Simulation summary

At the DFT-HSE06 level, HfZrFe2Cu in Cc (remark: doubtful: it includes the strain energy of another functional's geometry) shows a formation energy per atom of 0.5 eV/atom. At the DFT (LDA) level, a free-standing 2D crystal of Pt3Se4Te2 in Cm (1 layer) (remark: doubtful: it includes the strain energy of another functional's geometry) shows a formation energy per atom of -0.2 eV/atom. According to DFT-PBEsol, Nb3Ni2 in I4/mmm has a formation energy per atom of -0.1 eV/atom. According to DFT-r2SCAN, Ir8NbTa3 in P1 has a formation energy per atom of -0.6 eV/atom. According to rev-vdW-DF2, GeRhTa in Pnma (remark: doubtful: it includes the strain energy of another functional's geometry) has a formation energy per atom of -0.5 eV/atom. At the r2SCAN+rVV10 level, Co2Hf4SbSn in P-1 shows a formation energy per atom of -0.4 eV/atom. According to PET-MAD-S 1.6 (machine-learned potential), AgCuGeSe3 in Cc has a formation energy per atom of -0.3 eV/atom. At the DFT-r2SCAN level, CoCu3Sc4 in P4/mmm shows a formation energy per atom of -0.3 eV/atom. According to DFT-PBEsol, O3PtSTi in Cm has a formation energy per atom of -1.4 eV/atom. At the PET-OMat-S (machine-learned potential) level, Hf2Si in I4/mcm shows a formation energy per atom of -0.7 eV/atom. In the lab, it shows a formation enthalpy of -190 kJ/mol (298 K). At the SevenNet-l3i5 (machine-learned potential) level, Ge2Hf2Ti in P4/mbm shows a formation energy per atom of -0.7 eV/atom. According to DFT-PBEsol, Rb2LiSb in Cmcm has a formation energy per atom of -0.5 eV/atom. At the DFT-PBEsol level, Cr12Pd3Rh in Fm-3 shows a formation energy per atom of 0.2 eV/atom. At the DFT (LDA) level, HfO6SiSn2 in R3 (remark: doubtful: it includes the strain energy of another functional's geometry) shows a formation energy per atom of -2.7 eV/atom. According to DFT-PBEsol, Co4NiPt in P6/mmm has a formation energy per atom of 0.0 eV/atom. At the MACE-MPA-0 (machine-learned potential) level, Te4V5 in I4/m shows a formation energy per atom of -0.3 eV/atom. At the WC level, scheelite-type CaO4W (remark: doubtful: it includes the strain energy of another functional's geometry) shows a formation energy per atom of -2.7 eV/atom. Experiment gives it a formation enthalpy of -1641 kJ/mol, or -2.835 eV/atom (tetragonal). According to r2SCAN+SOC, CuMgPd2 in Fm-3m (remark: doubtful: it includes the strain energy of another functional's geometry) has a formation energy per atom of -0.5 eV/atom. At the DFT-r2SCAN level, TaNbW6 in Imm2 shows a formation energy per atom of -0.1 eV/atom. According to r2SCAN+SOC, Pb3SeSn2Te4 in I4/mmm (remark: doubtful: it includes the strain energy of another functional's geometry) has a formation energy per atom of -0.4 eV/atom. At the r2SCAN+SOC level, Au2BaSn in P6_3/mmc (remark: doubtful: it includes the strain energy of another functional's geometry) shows a formation energy per atom of -0.6 eV/atom. According to MACE-MPA-0 (machine-learned potential), Hf4N3O2 in Cm has a formation energy per atom of -2.2 eV/atom. According to DFT-r2SCAN, SnPb5O8 in P2/m has a formation energy per atom of -1.3 eV/atom. At the MS2 level, Mg3O8V2 in R-3m (remark: doubtful: it includes the strain energy of another functional's geometry) shows a formation energy per atom of -2.7 eV/atom.